Simulation summary

Formula  Space group  Method  Absorption of a small sphere in water (400 to 700 nm) [μm²/μm³]  Absorption of a small sphere in water (700 to 1350 nm) [μm²/μm³]
Sr2Ni3PtGe4  P-4m2  r²SCAN  29  5.5
Ca2Pt3ZnAl4  P-4m2  r²SCAN  27  3.5
GdOs2  P63/mmc  r²SCAN  11  3.5
Sr2PtZn3Ge4  P-4m2  r²SCAN  18  6.5